Simulation summary

MgCaAuAg (F-43m, No. 216) by PBEsol → near-Fermi-level density of states (DOS, window half-width ≈ 0.2 eV) 0.461 states/eV per atom, mean Fermi velocity ⟨vF⟩ 8.156 10⁵ m/s, GH 16.07 GPa, Hill-averaged Young's modulus 44.37 GPa, single-crystal elastic constant C11 80.41 GPa, single-crystal elastic constant C12 52.89 GPa
BeZnSe2 (Pna21, No. 33), at 1.5 GPa by HSE06 → calculated minimum vertical band gap 3.778 eV
AgIn5 (P4/mmm, No. 123) by PBEsol → near-Fermi-level density of states (DOS, window half-width ≈ 0.2 eV) 0.449 states/eV per atom
Ag6TeSe6 (R-3m) by HSE06 → lowest optical-branch frequency at the BZ center (negative for an imaginary mode) 21.80 cm-1
LuCoH6 (R-3m, No. 166), fixed LaCoH6 cell by r2SCAN0 → calculated VBM–CBM gap 3.69 eV
BaYTe2F (P4/mmm, No. 123) by PET-MAD-S 1.6+D3(BJ) (machine-learned potential) → lowest optical-branch frequency at the BZ center (negative for an imaginary mode) 40.54 cm-1, mean κ_lat (T = 300 K) 4.238 W/m·K, κL (⊥ c, 300 K) 3.017 W/m·K, c-axis lattice thermal conductivity at room temperature 6.680 W/m·K, orientation-averaged phonon thermal conductivity at room temperature for isotopically pure material 4.260 W/m·K
LiNaO (P4/nmm, No. 129) by HSE06 → calculated VBM–CBM gap 3.58 eV
ordered MgTe0.25Se0.75 (Pm-3m, No. 221), +2% (111) biaxial strain, out-of-plane dimension fixed by PBEsol → strain energy per atom 7.411 meV/atom, ⟨σ∥⟩ (tension positive) 2.678 GPa
Mg2Hg2S3Te (Cmmm, No. 65) by PBEsol → mean atomic volume 21.1 Å³ per atom
Ta5V (P-3m1, No. 164) by r²SCAN → lowest optical-branch frequency at the BZ center (negative for an imaginary mode) 87.50 cm-1
ordered GaAs0.6Sb0.4 (R3m, No. 160) by r²SCAN → mean atomic volume 25.2 Å³ per atom
MAX-phase V2GaC, +3% (0001) biaxial strain by HSE06 → lowest optical-branch frequency at the BZ center (negative for an imaginary mode) 103.2 cm-1